| Crystal | Space group | System | Functional | Remark | Result | experiment |
|---|---|---|---|---|---|---|
| Zr₂CeGeO₈ | I-42m, No. 121 | - | r2SCAN+rVV10 | - | heat of formation -3.29 eV atom⁻¹ | - |
| Ti3Nb2Mo | C2/m | - | r²SCAN | - | heat of formation -0.02 eV atom⁻¹ | - |
| NbLi₅O₅(010) surface | P-1, No. 2 | - | r²SCAN | - | surface energy per unit area 0.63 J/m^2 | - |
| MnCrSi₂ | P2₁, No. 4 | - | r²SCAN | - | density 5.70 g/cm³; E_compound − E_competing phases 42 meV atom⁻¹; cohesive energy Ec 4.27 eV atom⁻¹; density of states at the Fermi level 0.20 per eV per atom | - |
| AlGeTe3 | P-31m | - | r2SCAN+rVV10 | - | elastic shear modulus 17 GPa; Young's modulus E 42 GPa | - |
| Ga2SnTe | P-4m2 | (112) surface | r²SCAN | - | E_vac − E_VBM 4.67 eV | - |
| CuY₂Ge₄O₁₂ | P-1, No. 2 | - | r2SCAN+U | - | bulk elastic modulus 102 GPa | - |
| Cu2HgSiSeS3 | Cm | - | strained cells' stresses (r2SCAN) | - | longitudinal modulus M passed to AMSET 115 GPa | - |
| CaHfB₂O₆ | R-3, No. 148 | - | an independent-particle absorption spectrum (r2SCAN, shifted to HSE06's gap) | - | calculated offset of the absorption edge above Eg 0.05 eV; birefringence at a wavelength of 589 nm 0.068; RI at 589 nm 1.77 | - |
| MgZn₂As₂O₈ | P2₁/c, No. 14 | temperature: 300 | Boltzmann equation in PET-MAD, on a structure that the potential relaxed and DFT didn't | - | relative coherence contribution to the lattice thermal conductivity at room temperature (BTE, machine-learned potential) 21.29 %; four-phonon scattering fraction for heat-carrying phonons at room temperature (BTE, MLIP) 12.7 %; phonon mean free path at which the normalized cumulative κL reaches 0.5 (BTE with an MLFF, T = 300 K) 7.8 nm; MLIP lattice thermal conductivity in the a direction at room temperature from the phonon BTE 2.26 W m-1 K-1; lattice thermal conductivity κb at room temperature from BTE calculations with an ML potential 1.66 W m-1 K-1; c-axis lattice thermal conductivity at room temperature from the Boltzmann transport equation with a machine-learned potential 1.75 W m-1 K-1 | - |
| NiAs-type scandium monotelluride | - | - | r²SCAN | - | width of the spectral range with hyperbolic behavior 0.00 eV; chroma 9; CIE L* 56; color coordinate a* 9; yellowness (b*) -2; smallest eigenvalue of the plasma frequency tensor 2.84 eV | - |
| Sr2GaNbO6 | I4/m | - | r2SCAN+U | without LO-TO splitting | highest phonon wavenumber at q = 0 (without LO–TO splitting) 834 1/cm | - |
| CaBiTaO5 | P21 | (21-1) surface | r²SCAN | - | surface energy per unit area 0.82 J/m^2 | - |
| DyCoB4 | Pbam | - | r2SCAN, harmonic | - | highest r2SCAN phonon frequency 940 1/cm; DFT (r2SCAN) frequency of the lowest-lying period-doubling lattice mode (imaginary taken as negative) 62 1/cm; band-edge frequency ratio f_upper/f_lower of the first phononic bandgap calculated with r2SCAN (1 if no gap exists) 1.07; harmonic vibrational heat capacity per unit volume at 298 K calculated with r2SCAN 2.866 MJ/(m³·K) | - |
| In₃Au₃Pd₂ | P-62m, No. 189 | - | r2SCAN+rVV10 | - | magnetization M 0.00 μB/atom | - |
| GaCdAgTe₃ | C222₁, No. 20 | - | an optimally tuned hybrid (PBE-based) | - | short-range HFX fraction αSR (tuned) 30.8 %; mean-square spread of the Wannier orbital chosen for optimal tuning 3.17 Å² | - |
| Co₅Si₃ | P6₃/mcm, No. 193 | - | r²SCAN | - | magnetization M 0.59 μB/atom | - |
| TaTl₃O₄ | Imm2, No. 44 | - | r2SCANh | - | optical permittivity ε_opt 4.44; min. optical phonon freq. (Γ point) 20 1/cm; highest Γ-point phonon frequency including LO–TO splitting 865 1/cm | - |
| MnGaGe | P4/nmm | - | phonons alone in PBEsol, with the spins held in order, at 300 K | relaxed again to a volume 8% smaller than its try's | phonon-limited electron mean free path at room temperature 2.1 nm; phonon-limited electrical resistivity at room temperature 87.84 micro-ohm cm | - |
| Al₃ZnSc₄(10-17) surface | R-3m, No. 166 | - | r²SCAN | - | surface energy per unit area 1.65 J/m^2 | - |
| Zr₃HfN₄ | R-3m, No. 166 | - | GGA-PBEsol | - | phonon-limited resistivity along the most conductive direction at room temperature 11.87 micro-ohm cm; electrical resistivity anisotropy ratio (max/min) 1.11; electron-phonon resistivity at 77 K in the Ziman approximation 1.13 micro-ohm cm; temperature coefficient of the phonon-limited resistivity at room temperature 0.433 % per K; Drude scattering time τ at room temperature 5.8 fs; Drude plasma frequency ωp from PBEsol 8.28 eV | - |
| Ca2GeO4 | Pnma | - | r²SCAN | - | lattice contribution to the thermal conductivity along a at room temperature (Boltzmann transport, r2SCAN functional) 5.14 W m-1 K-1; κph(300 K) parallel to b from the Peierls–Boltzmann equation at the r²SCAN level 7.97 W m-1 K-1; κL,c(300 K) from DFT (r2SCAN) + phonon BTE 8.07 W m-1 K-1; κ-weighted median phonon MFP (r2SCAN, BTE, 300 K) 48.4 nm; direction-averaged phonon thermal conductivity of the isotopically pure crystal at room temperature from the Boltzmann transport equation with r2SCAN 7.18 W m-1 K-1; r2SCAN BTE 4ph share of heat-carrying phonon scattering at room temperature 3.0 % | Ca2GeO4 (cunyite, Pnma): thermal conductivity 0.03 W/(cm K) (298 K, Cr4+-doped laser crystal) |
| Ru₂LaC₂ | Fddd, No. 70 | - | r²SCAN | - | magnetization M 0.00 μB/atom | - |
| chalcopyrite ZnSiAs2 | I-42d | - | HSEsol | - | optical permittivity ε_opt 10.31; min. optical phonon freq. (Γ point) 79 1/cm; highest Γ-point phonon frequency including LO–TO splitting 425 1/cm | electronic permittivity 10.308 (in the basal plane) |